Computed values

A (010)-oriented surface of monoclinic AgCdInS3 (Cm, no. 8) (film 4.1 angstroms in thickness) was studied in LDA (remark: doubtful: it includes the strain energy of another functional's geometry), where its surface energy equals 0.49 J m⁻². A (010)-oriented surface of monoclinic Pb4SSeTe2 (C2/m, no. 12) (film 8.8 angstroms in thickness) was studied in PBEsol, where its surface energy equals 0.34 J m⁻². A (100)-oriented surface of tetragonal BaAuAl2Ge (I4mm, no. 107) (film 11.1 angstroms in thickness) was studied in HSE06 (remark: doubtful: it includes the strain energy of another functional's geometry), where its surface energy equals 0.82 J m⁻². Within PBEsol, a (11-20)-oriented surface of trigonal Ru2CoAl3 (P-3m1, no. 164) (film 10.4 angstroms in thickness) is found to have a surface energy of 2.53 J m⁻². Within BLYP, a (110)-oriented surface of tetragonal NbW2Ge2Si4 (I4mm, no. 107) (film 9.2 angstroms in thickness) (remark: doubtful: it includes the strain energy of another functional's geometry) is found to have a surface energy of 1.34 J m⁻². A (010)-oriented surface of monoclinic Zr3Zn4In2 (C2/m, no. 12) (film 6.6 angstroms in thickness) was studied in PET-OMat-S (machine-learned potential), where its surface energy equals 1.25 J m⁻². Within SevenNet-0 (machine-learned potential), the (10-11) surface of Rh2Co3 (R-3m) (6.7 Å film) is found to have a surface energy of 2.16 J m⁻². Within PET-OMat-S (machine-learned potential), a (110)-oriented surface of cubic TiFe2Rh (F-43m, no. 216) (film 6.2 angstroms in thickness) is found to have a surface energy of 2.09 J m⁻². A (100)-oriented surface of orthorhombic RhAsS (Pmn2_1, no. 31) (film 9.1 angstroms in thickness) was studied in LDA (remark: doubtful: it includes the strain energy of another functional's geometry), where its surface energy equals 1.70 J m⁻². The (0001) surface of CoNi2Al4 (R-3m) (12.9 Å film) was studied in PBEsol, where its surface energy equals 1.76 J m⁻². Within r2SCAN+SOC, the (100) surface of LaHf2Ir2 (I4/mmm) (6.7 Å film) is found to have a surface energy of 1.79 J m⁻². A (110)-oriented surface of tetragonal RhBi4 (P4/nbm, no. 125) (film 6.6 angstroms in thickness) was studied in MACE-MPA-0 (machine-learned potential), where its surface energy equals 0.43 J m⁻². The (11-20) surface of Ga5NP3As (R3m) (7.5 Å film) was studied in PBEsol, where its surface energy equals 0.59 J m⁻². Within PBEsol, a (11-20)-oriented surface of rhombohedral BaPd2Ge (R-3m, no. 166) (film 4.4 angstroms in thickness) is found to have a surface energy of 0.89 J m⁻². A (100)-oriented surface of tetragonal LaNiSiN (P4/nmm, no. 129) (film 5.7 angstroms in thickness) was studied in r2SCAN, where its surface energy equals 1.66 J m⁻². The (010) surface of Ti2WCo3Ge3 (Amm2) (15.7 Å film) was studied in HSEsol (remark: doubtful: it includes the strain energy of another functional's geometry), where its surface energy equals 2.09 J m⁻². Within HSE06, a (101)-oriented surface of tetragonal Ti3FeIr2 (P4/mmm, no. 123) (film 11.2 angstroms in thickness) (remark: doubtful: it includes the strain energy of another functional's geometry) is found to have a surface energy of 2.87 J m⁻². The (100) surface of CaIn2Ga2 (I4/mmm) (9.1 Å film) was studied in PET-OMat-S (machine-learned potential), where its surface energy equals 0.44 J m⁻². A (100)-oriented surface of monoclinic Ca2Pd2Bi (C2/c, no. 15) (film 9.7 angstroms in thickness) was studied in r2SCAN, where its surface energy equals 0.80 J m⁻². A (010)-oriented surface of monoclinic Sc3AsTe3 (P2_1/m, no. 11) (film 3.9 angstroms in thickness) was studied in SevenNet-0 (machine-learned potential), where its surface energy equals 0.53 J m⁻². Within PBEsol, a (101)-oriented surface of tetragonal Ca3Mg4 (I4/mmm, no. 139) (film 7.4 angstroms in thickness) is found to have a surface energy of 0.73 J m⁻². A (010)-oriented surface of orthorhombic Ca6Pd5Ag (Cmmm, no. 65) (film 22.3 angstroms in thickness) was studied in PBEsol, where its surface energy equals 0.79 J m⁻². Within WC, the (100) surface of RbMgSb (P4/nmm) (21.8 Å film) (remark: doubtful: it includes the strain energy of another functional's geometry) is found to have a surface energy of 0.47 J m⁻². A (101)-oriented surface of tetragonal Cu2O (P4_32_12, no. 96) (film 7.0 angstroms in thickness) was studied in r2SCAN+D3(BJ)-ATM (remark: doubtful: the cells may differ in a second way, such as a distortion that only some of them made, so their differences needn't come from the stated change), where its surface energy equals 0.48 J m⁻².